Simulation summary

Task: estimate the HSE06+D3(BJ) result for HfTi3S3Se5 (P3m1).
Answer: formation energy per atom -1.4 eV per atom

Task: estimate the HSE06 result for HfZrTa2Si2 (Fmm2).
Answer: formation energy per atom -0.8 eV per atom

Q: What does SevenNet-l3i5 (machine-learned potential) give for La2Ru3Co (R-3m)?
A: The formation energy per atom is -0.1 eV per atom.

Task: estimate the MACE-MPA-0+D3(BJ) (machine-learned potential) result for Ag2K2Se4Zr (No. 12).
Answer: formation energy per atom -1.0 eV per atom